{"formula": "InGaZnO4 (amorphous)", "case": "10 non-hydroxyl O atoms (those within 4 Å of the defect) at interstitial H (charge -1; as a hydroxyl; nearest metals Zn at 2.4 Å, Zn at 2.5 Å, In at 2.6 Å, Zn at 3.0 Å and Ga at 3.4 Å)", "xc": "r2SCAN meta-GGA", "remark": "not checked against measurements; a learned potential made the glass; metals trap two of the electrons, and in HSE06 such forms are almost never as stable as charge +1; without the cell's charged background, about 0.2 eV higher per unit of positive charge", "average initial-state O 1s core-level binding energy shift relative to the same atoms in the defect-free structure [eV]": -0.25}